{"formula": "ordered In0.5Ga0.5Se", "sg": "P6_3mc, no. 186", "xc": "PBE+D3(BJ)", "unit cell dimension a [angstrom]": 3.892, "c lattice constant [angstrom]": 16.41, "density ρ [g/cc]": 5.282, "mean NN distance [angstrom]": 2.571}
{"formula": "WVS4", "sg": "P2_1/c, no. 14", "case": "pressurized to 5 GPa", "xc": "GGA-PBE", "unit cell dimension a [angstrom]": 5.841, "lattice parameter b [angstrom]": 5.849, "c lattice constant [angstrom]": 5.844, "density ρ [g/cc]": 6.043, "mean NN distance [angstrom]": 2.390, "mean distance d_avg of the 6 nearest atoms from the W site [angstrom]": 2.398}
{"formula": "α-Ti", "sg": "P63/mmc", "case": "at 12 GPa", "xc": "GGA-PBEsol", "unit cell dimension a [angstrom]": 2.811, "c lattice constant [angstrom]": 4.455, "density ρ [g/cc]": 5.213, "mean NN distance [angstrom]": 2.756, "min. Ti–1NN distance [angstrom]": 2.756, "d_max from Ti to its first coordination shell [angstrom]": 2.811, "experiment": "Ti (P63/mmc) at ambient pressure: density 4.5 g/cm³ (wire); Ti (α, hexagonal, P63/mmc) at ambient pressure: a = 2.95 Å"}
{"formula": "ordered Si0.5Ge0.5", "sg": "P3m1, no. 156", "case": "uniaxial strain ε = +0.75% along [0001]", "xc": "GGA-PBEsol", "unit cell dimension a [angstrom]": 3.910, "c lattice constant [angstrom]": 19.52, "density ρ [g/cc]": 3.882, "mean NN distance [angstrom]": 2.398, "min. Si–1NN distance [angstrom]": 2.377, "d_max from Si to its first coordination shell [angstrom]": 2.427}